DFT results

Zr-Pd-Al compound ZrPdAl5 (P4/mmm), Zn_Al defect (11-fold site), 1 in 20 by r²SCAN → substitution energy -0.04 eV
Cr3Ge (Pm-3n), Al substituting for Cr, 1 in 24 by SCAN (remark: doubtful: it includes the strain energy of another functional's geometry) → substitution energy 0.67 eV
Ti-Ru-Rh-Al compound TiRuRhAl (F-43m), Zn_Al defect, 1 in 8 by r²SCAN → substitution energy 1.55 eV
F6PdSb (Fm-3m), Bi_Sb defect, 1 in 4 by r²SCAN+SOC (remark: doubtful: it includes the strain energy of another functional's geometry) → substitution energy 0.11 eV
mercury zinc telluride (Hg7ZnTe8) (Amm2), Al_Hg defect (site 2 of 4), 1 in 14 by MACE-MPA-0 (machine-learned potential) → substitution energy -0.28 eV
Al2AsIn2P3 (Fmm2), Sn_As defect, 1 in 4 by r²SCAN+rVV10 (remark: doubtful: it includes the strain energy of another functional's geometry) → substitution energy 2.36 eV
lithium niobium oxide (LiNbO2) (R3m), Mo_Nb defect, 1 in 13 by r²SCAN → substitution energy 3.17 eV
titanium sulfide (TiS3) (P2_1/m), Au_Ti defect, 1 in 8 by HSE06 (remark: doubtful: it includes the strain energy of another functional's geometry) → substitution energy 6.33 eV